Computed values

## hcp copper [P6<sub>3</sub>/mmc], point defect V<sub>Cu</sub><sup>0</sup>, +2% biaxial strain in the (0001) plane, 36-atom supercell
r2SCAN meta-GGA results
mean density of states in a window of roughly ±0.4 eV centred on E<sub>F</sub>: 0.296 states/eV per atom

## TeSe [P4/mmm], (001) surface, 9.4 Å film
DFT (PBE) results
work function φ: 4.41 eV

## IrV, (110) slab, roughly 8 Å in thickness, outermost Ir sites occupied by Pt
r2SCAN meta-GGA results
remark: doubtful
mean density of states in a window of roughly ±0.2 eV centred on E<sub>F</sub>: 0.964 states/eV per atom
spin polarization near the Fermi level: -0.77 %
max. atomic spin moment m<sub>s</sub>: 1.552 μ_B

## NiSnO<sub>2</sub>, nanosheet
DFT (PBE) results
ionization potential: 4.14 eV

## FeCoSi<sub>4</sub> [C2/m], (100) slab, 12.3 Å thick film
DFT (PBE) results
remark: doubtful
mean density of states in a window of roughly ±0.2 eV centred on E<sub>F</sub>: 0.613 states/eV per atom

## SnSb<sub>2</sub>Te<sub>4</sub>, point defect In<sub>Sn</sub> in a sheet, 1-in-4 replacement
DFT-LDA results
remark: doubtful
substitution energy E<sub>sub</sub>: 0.28 eV

## LiScS<sub>2</sub> [R-3m], point defect P<sub>S</sub>, 1-in-26 replacement
r2SCAN meta-GGA results
remark: doubtful
net magnetic moment of the simulation cell (spin only): 1 μ_B
max. atomic spin moment m<sub>s</sub>: 0.392 μ_B

## Ge<sub>2</sub>SiN<sub>4</sub> [I-42d], point defect Al<sub>Ge</sub>, 1-in-8 replacement
DFT (PBEsol) results
lattice parameter a: 6.740 Å
cell parameter along the c axis: 6.610 Å
average bond length at the dopant site (4 nearest neighbors): 1.866 Å
volume change per atom: 0.227 %

## K<sub>2</sub>MgZnF<sub>6</sub> [Fm-3m]
DFT (PBE) results
lattice parameter a: 8.169 Å

## niobium phosphide [I4<sub>1</sub>md], (110) slab, 3.5 Å thick film
DFT (PBE) results
work function φ: 4.30 eV

## wurtzite zinc sulfide [P6<sub>3</sub>mc], point defect Br<sub>S</sub>, 1-in-18 replacement
PET-MAD-S 1.6 (machine-learned potential) results
substitution energy E<sub>sub</sub>: 0.93 eV

## TiCoNi<sub>2</sub>Al<sub>2</sub> [P3m1], (11-20) slab, 4.1 Å thick film
vdW-DF2 results
remark: doubtful: it includes the strain energy of another functional's geometry
surface energy γ: 1.54 J/m2

## In<sub>2</sub>PSb [R3m], point defect S<sub>P</sub>, 14.3% S doping
DFT (PBEsol) results
mean density of states in a window of roughly ±0.4 eV centred on E<sub>F</sub>: 0.114 states/eV per atom

## Pb<sub>3</sub>CdSe<sub>4</sub> [R-3m], point defect Bi<sub>Pb</sub> (site 1 of 2), 1-in-12 replacement
r2SCAN meta-GGA results
remark: doubtful: it includes the strain energy of another functional's geometry
substitution energy E<sub>sub</sub>: 1.24 eV

## ZrMoS<sub>3</sub>Te [P3m1]
DFT-LDA results
remark: doubtful: the average over energy may be far from the value at the Fermi level itself, and can even change the other way
mean density of states in a window of roughly ±0.4 eV centred on E<sub>F</sub>: 0.463 states/eV per atom

## ScGaN<sub>2</sub> [Pmn2<sub>1</sub>]
DFT (PBEsol) results
lattice parameter a: 3.336 Å
length of lattice vector b: 5.902 Å
cell parameter along the c axis: 5.125 Å
density: 4.696 g/cm^3
average nearest-neighbour interatomic distance: 1.981 Å
minimum distance between any two atoms: 1.951 Å

## Hf<sub>4</sub>Se<sub>7</sub>Te [Pm], point defect P<sub>Se</sub> (site 4 of 7), 1-in-14 replacement
PBE+D3(BJ) results
calculated gap between the highest occupied and lowest unoccupied levels: 0.000 eV

## Hf<sub>2</sub>GeSiO<sub>8</sub> [I-4]
DFT (PBEsol) results
remark: doubtful: it includes the strain energy of another functional's geometry
formation enthalpy: -2.90 eV atom⁻¹

## indium nitride, (11-20) slab, 5.3 Å thick film
DFT (PBE) results
E<sub>vac</sub> − E<sub>CBM</sub>: 4.61 eV
lab value: InN (P63mc): electron affinity = 5.8 eV (approximate)

## Si<sub>2</sub>GeN<sub>4</sub> [P2<sub>1</sub>/m], (010) slab, 7.4 Å thick film
DFT-LDA results
E<sub>vac</sub> − E<sub>CBM</sub>: 5.03 eV

## AlScGaN<sub>3</sub> [I4mm], (110) slab, 8.6 Å thick film
TPSS results
ionization potential: 4.05 eV

## B1 indium phosphide, (001) slab, 13.8 Å thick film
DFT-LDA results
work function φ: 4.89 eV
lab value: InP (zincblende, F-43m): work function = 4.65 eV

## Hf2TiWSi8 [C222], neutral Si vacancy (next to 2 Hf, 9 Si, 2 Ti and 1 W), 24-atom cell
DFT (PBE) results
mean radial shift ⟨Δr⟩ of the defect's first neighbours (negative if inward): -0.094 Å
largest displacement of a host atom: 1.241 Å

## 2H-SiC [P63mc], (10-10) surface, 5.4 Å film, hydrogen-capped
PBE+D3(BJ) results
E<sub>vac</sub> − E<sub>CBM</sub>: 1.62 eV

## FeCoB<sub>2</sub> [P2<sub>1</sub>/m]
DFT (PBE) results
net spin moment: 0.27 μB/atom

## BN [P-6m2], sheet, 1 layer
rev-vdW-DF2 results
reciprocal of the direction-averaged inverse hole effective mass: 0.649 mₑ

## ZrW2 [I41/amd], neutral W vacancy, under -2.4% of biaxial strain in the (001) plane, 24-atom cell, W-rich
DFT (PBEsol) results
remark: doubtful: it includes the strain energy of another functional's geometry
formation energy: 4.26 eV

## Hf<sub>2</sub>VS<sub>6</sub> [C2/m], nanosheet, 1 ML
PBE+D3(BJ) results
cleaving energy: 0.44 J/m2

## rutile TiO2 [P42/mnm], (100) surface, 6.9 Å film
r2SCAN meta-GGA results
remark: doubtful: it includes the strain energy of another functional's geometry
surface energy γ: 1.07 J/m2
lab value: TiO2 (rutile, P42/mnm): mean surface energy = 2.2 J/m² (calorimetry)

## rock-salt TiC [Fm-3m], (001) surface, 6.4 Å film
DFT (PBEsol) results
surface energy γ: 1.92 J/m2
lab value: TiC (Fm-3m): mean surface energy = 1.19 J/m² (polycrystal)

## TiSn<sub>3</sub>S<sub>4</sub>Se<sub>4</sub> [R3m]
r2SCAN meta-GGA results
conduction-band effective mass: 0.54 mₑ

## Ga<sub>3</sub>Al<sub>2</sub>As<sub>2</sub>Sb<sub>3</sub> [R3m]
DFT (PBE) results
remark: without LO-TO splitting
highest optical phonon frequency at Γ: 340 cm⁻¹